{"formula": "GaP", "sg": "F-43m", "case": "Si on Ga's site at the Ga core of the perfect 60° dislocation, Burgers vector 1/2⟨110⟩, line along ⟨110⟩, glide plane (111), core structure: glide set, with a 5/7 ring and a single period, one defect per 15.4 Å of line", "xc": "r2SCAN", "Si nearest-neighbour distance at the dislocation core (q = -1) [Å]": 2.23, "Löwdin charge on Si at the dislocation core in charge state -1 [e]": 0.16, "distance from the dislocation core center to the most stable site, q = -1 [Å]": 1.1, "excess Voronoi volume of its most stable site in the clean dislocation core, for charge state -1 [%]": 18.7}